DFT results

ScGaAl2O6 (#146) was studied in DFT-LDA, where its conduction-band effective mass equals 0.49 m₀.
fergusonite yttrium orthoniobate (#15) was studied in r2SCAN+D3(BJ)-ATM (remark: doubtful), where its conduction-band effective mass equals 1.62 m₀.
β-tellurium(IV) oxide (#61) was studied in r²SCAN, where its conduction-band effective mass equals 0.50 m₀.
NaInTe2 (I4/mcm) was studied in GGA-PBEsol, where its conduction-band effective mass equals 0.21 m₀.
A sheet of BiTeCl (P63mc) (1 layer) was studied in DFT-LDA, where its conduction-band effective mass equals 0.14 m₀.
Within mBJ, GaB3As4 (#215) is found to have a conduction-band effective mass of 0.28 m₀.
Within DFT-LDA, a sheet of ReVS3Te (Pmn21) (1 layer) is found to have a conduction-band effective mass of 0.54 m₀.
InAlN2 (P3m1) was studied in PW91, where its conduction-band effective mass equals 0.14 m₀.
Within DFT-LDA, a nanosheet of alpha-antimony tritelluride (2 layers) is found to have a conduction-band effective mass of 0.08 m₀.
Within PBE+D3(BJ), ordered In0.5Ga0.5Se (#8) is found to have a conduction-band effective mass of 0.09 m₀.
YLuV2O8 (I-4) was studied in GGA-PBEsol, where its conduction-band effective mass equals 2.39 m₀.
Within rev-vdW-DF2, InAlO3 (R3c) is found to have a conduction-band effective mass of 0.29 m₀.
Within GGA-PBE, PbGe2Si3C6 (#157) is found to have a conduction-band effective mass of 0.40 m₀.
MgCdCl4 (C2/m) was studied in GLLB-SC, where its conduction-band effective mass equals 0.56 m₀.
ordered Hf0.5Ti0.5Si0.5Ge0.5O4 (#119) was studied in MS2 (remark: doubtful), where its conduction-band effective mass equals 5.71 m₀.
Sc3AlIn2N6 (#12) was studied in r²SCAN, where its conduction-band effective mass equals 0.51 m₀.